## LaRu2Cu2C in P4/mmm
r²SCAN+SOC results
volume per atom: 15 Å³/atom

## TiSn2S2Se4 in C2/m
rVV10 results
calculated band-gap energy: 0.0 eV

## NaFeO6Br in P312, on the lattice of NaFeO6I
DFT (PBEsol) results
minimum optical phonon frequency ω_min at the Γ point (imaginary modes negative): -175.3 1/cm

## lead cadmium tin antimonide PbCdSn2Sb4 in I-4, +1.6% biaxial strain in the (001) plane
r2SCAN meta-GGA results
minimum optical phonon frequency ω_min at the Γ point (imaginary modes negative): 24.10 1/cm

## CrRh2 in P63/mmc, +2% biaxial strain in the (11-20) plane
HSE06 hybrid DFT results
volume per atom: 13 Å³/atom

## zinc cadmium aluminum telluride ZnCd2Al2Te6 in P1
SG4 results
formation enthalpy: -0.3 eV/atom

## magnesium tin mercury sulfide MgSnHg2S4 in Cm
DFT-LDA results
calculated band-gap energy: 0.0 eV

## WO3 in P-421m, -1.5% biaxial strain in the (100) plane
r2SCAN meta-GGA results
remark: without LO-TO splitting
highest Γ-point phonon frequency: 1048 1/cm

## magnesium zinc oxide MgZn5O6 in P-3m1, -0.5% uniaxial strain along [0001]
DFT-LDA results
calculated band-gap energy: 1.3 eV

## LaHfNbO6 in P-31c, +1% biaxial strain in the (0001) plane, other dimensions held
r2SCAN meta-GGA results
mean nearest-neighbour (NN) spacing: 2.065 Å
shortest Hf–neighbor distance in the first coordination shell: 2.088 Å
longest center-to-vertex distance in the Hf coordination polyhedron: 2.088 Å

## InGa4P3As2 in I-4m2
r2SCAN meta-GGA results
remark: without LO-TO splitting
highest Γ-point phonon frequency: 368 1/cm

## Ga4AlN4As in I-4m2
DFT (PBEsol) results
minimum optical phonon frequency ω_min at the Γ point (imaginary modes negative): 68.78 1/cm

## NbVB2 in Amm2
vdW-DF3-opt1 results
N(E) within ~0.2 eV of EF: 0.294 states/eV per atom
average Fermi velocity: 4.303 10⁵ m/s

## Te2Se in R3m, +2.4% biaxial strain in the (0001) plane, other dimensions held
rev-vdW-DF2 results
energy difference ΔE with respect to the unstrained lattice: 8.453 meV atom⁻¹
average in-plane stress (tensile positive): 1.804 GPa

## TaCrIr10 in C2/m
r2SCAN meta-GGA results
average Cr-site bond length (12 nearest neighbors): 2.708 Å

## barium copper arsenide BaCuAs2 in R-3m
r2SCAN meta-GGA results
density: 6.125 g/cm^3
mean nearest-neighbour (NN) spacing: 2.797 Å
cell parameter a: 4.378 Å
cell length c: 17.19 Å
average Cu-site bond length (6 nearest neighbors): 2.608 Å